Calculated properties

Task: estimate the r2SCAN result for tetragonal FeNi4Al5 (space group P4/mmm).
Answer: electric field gradient (EFG) Vzz at iron nuclei 0.56 ×10²¹ V/m² and quadrupole asymmetry parameter for iron 0.50

Task: estimate the r2SCAN result for monoclinic TaAsO4 (space group Pc).
Answer: avg. Bader vol. (Ta) 9.5 Å^3, avg. Bader vol. (As) 13.3 Å^3 and avg. Bader vol. (O) 13.7 Å^3

Q: What does r2SCAN give for orthorhombic SrLaCuGe3 (space group Fmmm)?
A: The interband part of Im ε(ω) at a photon energy of 0.5 eV is 9.0, the interband part of Im ε(ω) at a photon energy of 0.75 eV is 17, the interband part of Im ε(ω) at a photon energy of 1 eV is 16, the interband part of Im ε(ω) at a photon energy of 1.25 eV is 19, the interband part of Im ε(ω) at a photon energy of 1.5 eV is 18 and the interband part of Im ε(ω) at a photon energy of 2 eV is 16.

Q: What does r2SCAN give for SrNiAl3 (space group Pnma)?
A: The elastic shear modulus is 46.3 GPa, the Young's modulus of elasticity is 114 GPa, the Poisson's ratio is 0.23, the crystal density is 3.97 g cm⁻³, the bulk modulus is 70.3 GPa and the elastic anisotropy index Aᵁ is 0.22.

Task: estimate the r2SCAN result for hexagonal Ni2PdCu6 (space group P-6m2).
Answer: R at λ = 450 nm 58 %, R at λ = 550 nm 65 %, R at λ = 633 nm 69 % and R at λ = 650 nm 70 %

Task: estimate the r2SCAN+U result for orthorhombic Na2CoFeF8 (space group Cmmm).
Answer: avg. Bader vol. (Na) 7.8 Å^3, avg. Bader vol. (Co) 7.7 Å^3, avg. Bader vol. (Fe) 7.6 Å^3 and avg. Bader vol. (F) 15.2 Å^3

Task: estimate the r2SCAN result for cubic Ni3ZnN (space group Pm-3m).
Answer: interband part of Im ε(ω) at a photon energy of 0.5 eV 66, interband part of Im ε(ω) at a photon energy of 0.75 eV 16, interband part of Im ε(ω) at a photon energy of 1 eV 12, interband part of Im ε(ω) at a photon energy of 1.25 eV 11, interband part of Im ε(ω) at a photon energy of 1.5 eV 15 and interband part of Im ε(ω) at a photon energy of 2 eV 12

Task: estimate the r2SCAN result for tetragonal BaSr2Pt2 (space group P4/mbm).
Answer: magnitude of the Sr quadrupole coupling constant 56.8 MHz and highest nuclear quadrupole resonance frequency of strontium 9.46 MHz